Nb₆PdV (I4/mmm), tantalum-for-vanadium substitution, 1 in 4 by HSE06 → density of states within about 0.4 eV of the Fermi energy 0.749 states/eV per atom
Co4Ag4Cu3Ru (Cm) by r²SCAN → density of states within about 0.4 eV of the Fermi energy 0.566 states/eV per atom, spin polarization near the Fermi level -44.31 %, largest local magnetic moment (spin contribution) 2.090 μ_B
TaGe2 (P3112), neutral Ta vacancy, 27-atom cell by SOGGA → density of states within about 0.4 eV of the Fermi energy 0.329 states/eV per atom
BaBiO3 (P-1), Se substituting for Bi (site 2 of 2), 1 in 6 by r²SCAN → density of states within about 0.4 eV of the Fermi energy 0.081 states/eV per atom
D024 Pt₃Ti, bismuth-for-titanium substitution (site 2 of 2), 1 in 12 by HSE06 → density of states within about 0.4 eV of the Fermi energy 0.295 states/eV per atom
N₈Sc₃Zr₅ (R3̄m), oxygen-for-nitrogen substitution (next to 3 Sc and 3 Zr), 1 in 16 by r²SCAN+rVV10 → density of states within about 0.4 eV of the Fermi energy 0.276 states/eV per atom
Sc3InO2 (Pmmn), neutral O vacancy, 24-atom cell by r²SCAN → density of states within about 0.4 eV of the Fermi energy 0.435 states/eV per atom
N₅TaTi₂W₂ (P3m1), neutral tungsten antisite on the titanium site (site 2 of 2), 40-atom cell by r²SCAN+D3(BJ) → density of states within about 0.4 eV of the Fermi energy 0.360 states/eV per atom